Simulation summary

1. hafnon (HfSiO₄), Ba_Si: HSE06 distance from the Ba atom to its nearest neighbour, O (charge +3) 2.34 Å, displacement of the Ba atom from the lattice site (charge +3) 0.92 Å, distance from the Ba atom to its nearest neighbour, O (charge +1) 2.29 Å, displacement of the Ba atom from the lattice site (charge +1) 0.81 Å, distance from the Ba atom to its nearest neighbour, O (charge 0) 2.26 Å, displacement of the Ba atom from the lattice site (charge 0) 0.86 Å